DFT results

W4Mo4CoNi (space group P1) by BEEF-vdW (remark: doubtful: it includes the strain energy of another functional's geometry) => excess enthalpy over a mechanical mixture of Cm W2Mo2Co and Cm W2Mo2Ni -1.536 meV atom⁻¹